[PBE] cubic Li3Sb (space group Fm-3m, #225), Pb_Li (next to 8 Li), doped with 4.17% lead: lattice constant a = 6.653 Å, mean distance between the dopant and its 8 nearest neighbours = 2.919 Å, relative change in mean atomic volume = 4.492 %